Calculated properties

C$_2$H$_4$* dissociation to 2 CH$_2$* on Ru(10-11) by r2SCAN+rVV10//rev-vdW-DF2 (remark: the same calculation in rev-vdW-DF2 missed its lab check) -> barrier height from the adsorbed reactant to the transition state 0.87 eV, apparent activation barrier, referenced to the gas-phase reactant -1.04 eV
scission of surface-bound SiH$_3$OH into surface-bound SiH$_3$ and OH on Mo(111) by optB88-vdW//rev-vdW-DF2 (remark: the same calculation in rev-vdW-DF2 missed its lab check; it probably has a faster way to split; only an estimate, as no saddle converged) -> barrier height from the adsorbed reactant to the transition state 0.14 eV, apparent activation barrier, referenced to the gas-phase reactant -1.61 eV